Computed values

We ran HSE06 on CsRb3Cd2Pb2 [Pm] and found that its calculated electronic band gap is 0.36 eV.
We ran r²SCAN+SOC on tetragonal Ca5Pd4Au [P4/mmm, No. 123] and found that its DOS within ~0.4 eV of EF is 0.341 states/eV per atom.
When an Au dopant on a Pt site (Au_Pt) in cubic PtZn7 [Fm-3m, No. 225] (1 out of 4) is calculated with r2SCAN, the a is 7.676 Å, the average distance from the impurity site to the 12 nearest atoms is 2.742 Å and the change in average atomic volume is 1.067 %.
When trigonal RbNaTeBr6 [P312, No. 149] is calculated with r2SCAN (remark: doubtful), the orientationally averaged effective hole mass (harmonic average) is 4.875 m₀.
When a Li dopant on a Si site (Li_Si) (site 2 of 2) in kyanite (Al2SiO5) (1 out of 8) is calculated with r2SCAN (remark: doubtful: the cell isn't fully relaxed), the total spin magnetic moment of the cell is 3 μ_B and the maximum site-projected spin moment is 0.720 μ_B.
When the (100) surface of CoPdP [P4/nmm] (7.1 Å film) is calculated with r2SCAN, the E_vac − EF is 4.79 eV.
We ran HSE03 on a Pt dopant on a Fe site (Pt_Fe) (next to 4 B, 6 Co, 4 Fe and 1 Ni) in orthorhombic Fe3Co4NiB4 [Amm2, No. 38] (1 out of 9) (remark: doubtful: the run may have ended in a false, metastable or unconverged electronic or spin state) and found that its DOS within ~0.4 eV of EF is 0.300 states/eV per atom, its near-EF spin polarization is -28.95 %, its total spin magnetic moment of the cell is 39.98 μ_B and its maximum site-projected spin moment is 2.992 μ_B.
We ran PBEsol on a neutral La vacancy (next to 8 Ge and 8 Pd) in La2Pd4Ge3As [P4mm] (30-atom cell) and found that its DOS within ~0.4 eV of EF is 0.554 states/eV per atom.
We ran r2SCAN on a (110) surface slab of Ta3W (approximately 9 Å thick) and found that its E_vac − EF is 4.87 eV.
We ran r2SCAN on a P dopant on a Ge site (P_Ge) in spinel Ni2GeO4 (1 out of 8) and found that its a is 8.211 Å, its average distance from the impurity site to the 4 nearest atoms is 1.560 Å and its change in average atomic volume is -0.390 %.
We ran PBEsol on monoclinic Zn3CdSSe2Te [Pm, No. 6] and found that its conduction-band effective mass is 0.09 m₀.
When a (100) surface slab of Pb4CdTe5 (~8 Å thick ({322} of the parent cubic lattice), outermost Te replaced by S) is calculated with HSE06, the calculated minimum direct band gap is 1.016 eV.
We ran LAK on monoclinic Cd3S2Se [C2/c, No. 15] (remark: doubtful: it includes the strain energy of another functional's geometry) and found that its heat of formation is -0.74 eV per atom.
When the (100) surface of Li2PbGeSe4 [I-42m] (6.8 Å film) is calculated with WC, the conduction band minimum below the vacuum level is 4.09 eV.
When a Si dopant on an Al site (Si_Al) (next to 6 Al, 4 Cu and 4 Rh) in tetragonal RhCu2Al3 [P4/mmm, No. 123] (1 out of 12) is calculated with r2SCAN, the a is 3.017 Å, the cell length c is 8.572 Å, the average distance from the impurity site to the 14 nearest atoms is 2.709 Å and the change in average atomic volume is -0.363 %.
When In3Al4As4Sb3 [P1] is calculated with HSE03+SOC, the calculated energy of the lowest unoccupied state relative to the highest occupied state is 0.018 eV.